Simulation summary

r²SCAN+rVV10 run on C9H14Cl2OTi [P21] finished: electrons per atom (filled shells, O 2p) = 4.4, band centre from the valence band top (filled shells, O 2p) = -4.23 eV, electrons per atom (filled shells, Cl 3p) = 5.5, band centre from the valence band top (filled shells, Cl 3p) = -2.00 eV
r2SCAN run on Y3Fe2Ga9 [Immm] finished: electrons per atom (filled shells, Ga 4p) = 2.3, band centre from the Fermi level (filled shells, Ga 4p) = -3.60 eV
r²SCAN+rVV10 run on Cs2PbGeBr6 [Fm-3m] finished: electrons per atom (filled shells, Cs 5p) = 6.0, band centre from the valence band top (filled shells, Cs 5p) = -8.70 eV, electrons per atom (filled shells, Pb 6s) = 1.9, band centre from the valence band top (filled shells, Pb 6s) = -7.83 eV, electrons per atom (filled shells, Pb 6p) = 1.5, electrons per atom (filled shells, Ge 4s) = 1.9
r2SCAN run on Y3BiRu4O14 [R-3m] finished: electrons per atom (filled shells, Y 4d) = 1.1, band centre from the valence band top (filled shells, Y 4d) = -4.79 eV, electrons per atom (filled shells, Bi 6s) = 1.8, band centre from the valence band top (filled shells, Bi 6s) = -9.20 eV, electrons per atom (filled shells, Bi 6p) = 1.2, band centre from the valence band top (filled shells, Bi 6p) = -5.40 eV
r2SCAN run on NbRh3Sn2 [Imma] finished: electrons per atom (filled shells, Sn 5p) = 2.6, band centre from the Fermi level (filled shells, Sn 5p) = -4.39 eV
r²SCAN+rVV10 run on C14H7Cl2FN2O3 [P-1] finished: electrons per atom (filled shells, N 2p) = 3.4, band centre from the valence band top (filled shells, N 2p) = -4.83 eV, electrons per atom (filled shells, Cl 3p) = 5.0, band centre from the valence band top (filled shells, Cl 3p) = -3.23 eV, electrons per atom (filled shells, F 2p) = 5.2, band centre from the valence band top (filled shells, F 2p) = -6.33 eV
r2SCAN run on HfVPt6 [P4/mmm] finished: electrons per atom (filled shells, Hf 5d) = 2.9, band centre from the Fermi level (filled shells, Hf 5d) = -4.05 eV, electrons per atom (filled shells, V 3d) = 3.7, band centre from the Fermi level (filled shells, V 3d) = -2.15 eV, electrons per atom (filled shells, Pt 5d) = 8.9, band centre from the Fermi level (filled shells, Pt 5d) = -3.78 eV
r²SCAN+rVV10 run on Sr2Rh3PtBi4 [P-4m2] finished: electrons per atom (filled shells, Bi 6p) = 3.5, band centre from the Fermi level (filled shells, Bi 6p) = -3.46 eV
r²SCAN+rVV10 run on C13H14Cl2N4OZn [P2/c] finished: electrons per atom (filled shells, Zn 3d) = 10, band centre from the valence band top (filled shells, Zn 3d) = -4.72 eV, electrons per atom (filled shells, C 2p) = 2.7, band centre from the valence band top (filled shells, C 2p) = -4.89 eV, electrons per atom (filled shells, O 2p) = 4.8, band centre from the valence band top (filled shells, O 2p) = -2.70 eV
r2SCAN run on Y2O3 [Pbca] finished: electrons per atom (filled shells, Y 4d) = 1.2, band centre from the valence band top (filled shells, Y 4d) = -1.92 eV, electrons per atom (filled shells, O 2p) = 4.9, band centre from the valence band top (filled shells, O 2p) = -1.30 eV
r²SCAN+rVV10 run on Y4SbTe2Se [P2/m] finished: electrons per atom (filled shells, Te 5s) = 1.6, band centre from the Fermi level (filled shells, Te 5s) = -12.74 eV, electrons per atom (filled shells, Te 5p) = 4.6, band centre from the Fermi level (filled shells, Te 5p) = -4.37 eV, electrons per atom (filled shells, Se 4p) = 4.6, band centre from the Fermi level (filled shells, Se 4p) = -5.28 eV
r2SCAN run on Hf4CuC2 [Cmcm] finished: electrons per atom (filled shells, Hf 5d) = 2.9, band centre from the Fermi level (filled shells, Hf 5d) = -2.46 eV, electrons per atom (filled shells, Cu 3d) = 9.6, band centre from the Fermi level (filled shells, Cu 3d) = -3.67 eV, electrons per atom (filled shells, C 2p) = 3.4, band centre from the Fermi level (filled shells, C 2p) = -3.16 eV
r²SCAN+rVV10 run on Sn2TeSe2 [Immm] finished: electrons per atom (filled shells, Sn 5s) = 1.6, band centre from the Fermi level (filled shells, Sn 5s) = -6.87 eV, electrons per atom (filled shells, Sn 5p) = 2.0, electrons per atom (filled shells, Te 5s) = 1.8, band centre from the Fermi level (filled shells, Te 5s) = -11.02 eV, electrons per atom (filled shells, Te 5p) = 4.3
r2SCAN run on filled skutterudite PrRu4As12 finished: electrons per atom (filled shells, Pr 5d) = 2.1, band centre from the Fermi level (filled shells, Pr 5d) = -3.32 eV, electrons per atom (filled shells, Ru 4d) = 7.4, band centre from the Fermi level (filled shells, Ru 4d) = -2.09 eV, electrons per atom (filled shells, As 4s) = 1.6, band centre from the Fermi level (filled shells, As 4s) = -10.79 eV
r2SCAN run on La12Fe5C15 [P-62m] finished: electrons per atom (filled shells, La 5d) = 2.0, band centre from the Fermi level (filled shells, La 5d) = -2.94 eV, electrons per atom (filled shells, La 4f) = 0.2, band centre from the Fermi level (filled shells, La 4f) = -2.26 eV, electrons per atom (filled shells, Fe 3d) = 6.6, band centre from the Fermi level (filled shells, Fe 3d) = -2.88 eV
r2SCAN run on La2Ni3Ga2 [Cmcm] finished: electrons per atom (filled shells, La 5d) = 2.3, band centre from the Fermi level (filled shells, La 5d) = -2.45 eV, electrons per atom (filled shells, La 4f) = 0.2, band centre from the Fermi level (filled shells, La 4f) = -1.62 eV, electrons per atom (filled shells, Ni 3d) = 8.9, band centre from the Fermi level (filled shells, Ni 3d) = -1.82 eV